First-principles data

tetragonal intermetallic Pt3Ni5 (No. 119) by PET-OMat-S (machine-learned potential) => bulk elastic modulus 209 GPa
rhombohedral ordered Mg0.6Hg0.4S0.2Te0.8 (No. 160) by PET-OMat-S (machine-learned potential) => bulk elastic modulus 36 GPa
orthorhombic Sr2CuPAs (No. 36) by PBEsol => bulk elastic modulus 45 GPa
tetragonal intermetallic Ru5Au (No. 123) by PBEsol => bulk elastic modulus 293 GPa
trigonal CsGeO6Br (No. 149) by PBEsol => bulk elastic modulus 60 GPa
FrCu3S2 (P-3m1) by vdW-DF2 (remark: doubtful: it relaxed to a cell whose proportions differ from the given one's by over 8%) => bulk elastic modulus 14 GPa
Ta2NbS4 (Pm) by PET-MAD-S 1.6 (machine-learned potential) => bulk elastic modulus 92 GPa
rhombohedral hafnium zirconium selenide Hf5ZrSe3 (No. 146), in the unit cell of Hf5ZrS3 by MACE-MPA-0 (machine-learned potential) => bulk elastic modulus 226 GPa
tetragonal ordered In0.75Ga0.25P (No. 121), in the unit cell of In3GaAs4 by PBEsol => bulk elastic modulus 40 GPa
tetragonal intermetallic WRu2Zn (No. 123), in the unit cell of WCo2Zn by PBEsol => bulk elastic modulus 451 GPa
cubic intermetallic Fe2CoSn (No. 216) by PET-OMat-S (machine-learned potential) => bulk elastic modulus 143 GPa
rhombohedral ordered Ga0.2In0.6Al0.2N (No. 160), in the unit cell of ScIn3AlN5 by PBEsol => bulk elastic modulus 126 GPa